DFT results

Task: estimate the r2SCAN with a full core hole result for an O atom (neighbours In at 2.06 Å (which has 5 O), In at 2.14 Å (5 O), In at 2.36 Å (6 O), In at 2.42 Å (6 O); 3.62 Å from the defect) at an O vacancy (charge +2; the missing O was bonded to 4 In; nearest metals In at 2.1 Å, In at 2.2 Å, In at 2.4 Å, In at 2.6 Å and In at 3.5 Å) in amorphous ternary oxide containing indium and gallium in a mole ratio of 3 to 1 (convolved with a 1 eV broadening function, energies calibrated on the observed peak of ZnO) (remark: not checked against measurements; a learned potential made the glass; the structure isn't a minimum in HSE06).
Answer: peak cross-section of the O K-edge absorption (1st of 4 peaks) 1.20 Mb, peak cross-section of the O K-edge absorption (2nd of 4 peaks) 0.71 Mb, peak cross-section of the O K-edge absorption (3rd of 4 peaks) 0.63 Mb and peak cross-section of the O K-edge absorption (4th of 4 peaks) 0.41 Mb

Task: estimate the LAK with a full core hole on r2SCAN geometries result for an O atom (of a hydroxyl; neighbours Ga at 1.97 Å (which has 5 O), Ga at 1.97 Å (5 O); H at 0.974 Å; 0.97 Å from the defect) at interstitial H (charge +1; as a hydroxyl; nearest metals Ga at 2.4 Å, Ga at 2.5 Å, Ga at 2.9 Å, Ga at 2.9 Å and In at 3.4 Å) in a-InGaZnO (In:Ga:Zn = 2:3:1) (convolved with a 1 eV broadening function, energies calibrated on the observed peak of ZnO) (remark: not checked against measurements; a learned potential made the glass).
Answer: peak cross-section of the O K-edge absorption (1st of 2 peaks) 1.70 Mb and peak cross-section of the O K-edge absorption (2nd of 2 peaks) 0.74 Mb

Task: estimate the r2SCAN with half a core hole result for an O atom (neighbours In at 2.19 Å (which has 5 O), In at 2.22 Å (5 O), In at 2.23 Å (5 O), In at 2.44 Å (6 O)) in amorphous ternary oxide containing indium and zinc in a mole ratio of 5 to 1 (no defects, quench #4, broadening = 1 eV, energy calibrated to expt. ZnO peak) (remark: not checked against measurements; a learned potential made the glass).
Answer: peak cross-section of the O K-edge absorption (the only peak) 1.36 Mb

Q: What does LAK with a full core hole on r2SCAN geometries give for an O atom (neighbours Ga at 1.90 Å (which has 4 O), Zn at 1.91 Å (4 O), In at 2.13 Å (6 O), Ga at 2.25 Å (5 O)) in amorphous In-Ga-Zn oxide (In:Ga:Zn = 5:1:3) (defect-free, quenched sample 6, 1 eV broadening, energy scale calibrated to ZnO's measured peak) (remark: not checked against measurements; a learned potential made the glass)?
A: The peak cross-section of the O K-edge absorption (1st of 2 peaks) is 0.95 Mb and the peak cross-section of the O K-edge absorption (2nd of 2 peaks) is 1.17 Mb.

Q: What does r2SCAN with a full core hole give for an O atom (neighbours Ga at 1.84 Å (which has 4 O), In at 2.08 Å (5 O), In at 2.18 Å (5 O)) in amorphous InGaZnO4 of low density (5.24 g/cm³) (defect-free, quenched sample 6, 1 eV broadening, energy scale calibrated to ZnO's measured peak) (remark: not checked against measurements; a learned potential made the glass)?
A: The peak cross-section of the O K-edge absorption (1st of 3 peaks) is 1.08 Mb, the peak cross-section of the O K-edge absorption (2nd of 3 peaks) is 1.10 Mb and the peak cross-section of the O K-edge absorption (3rd of 3 peaks) is 0.47 Mb.

Q: What does LAK with a full core hole on r2SCAN geometries give for an O atom (neighbours Zn at 2.00 Å (which has 4 O), In at 2.12 Å (5 O), In at 2.17 Å (5 O), In at 2.42 Å (6 O); 2.68 Å from the defect) at an O vacancy (charge +2; the missing O was bonded to 2 In and 2 Zn; nearest metals Zn at 2.2 Å, Zn at 2.7 Å, In at 2.8 Å, In at 3.0 Å and Zn at 3.1 Å) in amorphous ternary oxide containing indium and zinc in a mole ratio of 1 to 2 (convolved with a 1 eV broadening function, energies calibrated on the observed peak of ZnO) (remark: not checked against measurements; a learned potential made the glass)?
A: The peak cross-section of the O K-edge absorption (1st of 3 peaks) is 0.86 Mb, the peak cross-section of the O K-edge absorption (2nd of 3 peaks) is 0.64 Mb and the peak cross-section of the O K-edge absorption (3rd of 3 peaks) is 0.69 Mb.

Task: estimate the r2SCAN with a full core hole result for an O atom (of a hydroxyl; neighbours In at 2.21 Å (which has 5 O), In at 2.26 Å (6 O), In at 2.37 Å (6 O); H at 0.966 Å; 0.97 Å from the defect) at interstitial H (charge +1; as a hydroxyl; nearest metals Ga at 2.7 Å, In at 2.8 Å, In at 2.8 Å, In at 2.8 Å and Zn at 2.9 Å) in a-InGaZnO (In:Ga:Zn = 3:1:2) (convolved with a 1 eV broadening function, energies calibrated on the observed peak of ZnO) (remark: not checked against measurements; a learned potential made the glass; includes a lasting rearrangement of the glass).
Answer: peak cross-section of the O K-edge absorption (1st of 4 peaks) 1.37 Mb, peak cross-section of the O K-edge absorption (2nd of 4 peaks) 0.72 Mb, peak cross-section of the O K-edge absorption (3rd of 4 peaks) 0.57 Mb and peak cross-section of the O K-edge absorption (4th of 4 peaks) 0.42 Mb

Q: What does r2SCAN with a full core hole give for an O atom (neighbours In at 2.08 Å (which has 4 O), In at 2.26 Å (4 O), In at 2.26 Å (6 O); 2.29 Å from the defect) at an O vacancy (charge 0; the missing O was bonded to 4 In; nearest metals In at 1.8 Å, In at 1.9 Å, In at 2.3 Å, In at 2.8 Å and Zn at 3.8 Å) in a-InGaZnO (In:Ga:Zn = 3:1:1) (convolved with a 1 eV broadening function, energies calibrated on the observed peak of ZnO) (remark: not checked against measurements; a learned potential made the glass; the structure isn't a minimum in HSE06; includes a lasting rearrangement of the glass)?
A: The peak cross-section of the O K-edge absorption (1st of 4 peaks) is 0.59 Mb, the peak cross-section of the O K-edge absorption (2nd of 4 peaks) is 0.78 Mb, the peak cross-section of the O K-edge absorption (3rd of 4 peaks) is 0.60 Mb and the peak cross-section of the O K-edge absorption (4th of 4 peaks) is 0.66 Mb.

Q: What does LAK with a full core hole on r2SCAN geometries give for an O atom (of a hydroxyl; neighbours Ga at 1.93 Å (which has 5 O), Ga at 1.93 Å (4 O); H at 0.970 Å; 0.97 Å from the defect) at interstitial H (charge +1; as a hydroxyl; nearest metals Ga at 2.5 Å, Ga at 2.5 Å, Zn at 2.9 Å, In at 3.0 Å and In at 4.0 Å) in amorphous In-Ga-Zn oxide (In:Ga:Zn = 1:2:1) (1 eV broadening, energy scale calibrated to ZnO's measured peak) (remark: not checked against measurements; a learned potential made the glass; includes a lasting rearrangement of the glass)?
A: The peak cross-section of the O K-edge absorption (1st of 2 peaks) is 1.34 Mb and the peak cross-section of the O K-edge absorption (2nd of 2 peaks) is 1.33 Mb.

Q: What does r2SCAN with a full core hole give for an O atom (of a hydroxyl; neighbours Ga at 1.99 Å (which has 5 O), Ga at 2.01 Å (6 O), In at 2.31 Å (6 O); H at 1.022 Å; 1.02 Å from the defect) at interstitial H (charge +1; as a hydroxyl; nearest metals Ga at 2.4 Å, Ga at 2.4 Å, Ga at 2.4 Å, In at 2.8 Å and In at 2.9 Å) in amorphous In-Ga oxide (In:Ga = 2:1) (1 eV broadening, energy scale calibrated to ZnO's measured peak) (remark: not checked against measurements; a learned potential made the glass)?
A: The peak cross-section of the O K-edge absorption (1st of 2 peaks) is 0.84 Mb and the peak cross-section of the O K-edge absorption (2nd of 2 peaks) is 1.22 Mb.

Task: estimate the r2SCAN with a full core hole result for an O atom (neighbours Zn at 1.93 Å (which has 4 O), Zn at 2.01 Å (5 O), Zn at 2.04 Å (4 O), Zn at 2.08 Å (4 O)) in amorphous ternary oxide containing gallium and zinc in a mole ratio of 1 to 5 (no defects, quench #4, broadening = 1 eV, energy calibrated to expt. ZnO peak) (remark: not checked against measurements; a learned potential made the glass).
Answer: peak cross-section of the O K-edge absorption (1st of 2 peaks) 1.00 Mb and peak cross-section of the O K-edge absorption (2nd of 2 peaks) 0.70 Mb

Task: estimate the LAK with a full core hole on r2SCAN geometries result for an O atom (neighbours Ga at 1.78 Å (which has 4 O), Ga at 1.85 Å (5 O), Ga at 2.03 Å (5 O)) in amorphous ternary oxide containing indium and gallium in a mole ratio of 1 to 5 (no defects, quench #3, broadening = 1 eV, energy calibrated to expt. ZnO peak) (remark: not checked against measurements; a learned potential made the glass).
Answer: peak cross-section of the O K-edge absorption (1st of 4 peaks) 1.06 Mb, peak cross-section of the O K-edge absorption (2nd of 4 peaks) 0.84 Mb, peak cross-section of the O K-edge absorption (3rd of 4 peaks) 0.70 Mb and peak cross-section of the O K-edge absorption (4th of 4 peaks) 0.43 Mb